Simulation summary

LAK on r²SCAN geometries run on a-InGaZnO₄, O atom (neighbours Zn at 1.93 Å (which has 4 O), In at 2.07 Å (5 O), In at 2.11 Å (4 O); 3.02 Å from the defect) at an O vacancy (charge +1; the missing O was bonded to 2 In and 2 Zn; nearest metals In at 2.1 Å, Zn at 2.4 Å, In at 2.4 Å, Zn at 2.8 Å and Zn at 3.8 Å) (remark: a learned potential made the glass; it may ionize in a larger cell; this form is never the stable one in HSE06) finished: l = 0 component of the spin population in the atom's PAW augmentation sphere = 0.008 electrons, p-projected spin density integrated over the atomic PAW sphere = 0.046 electrons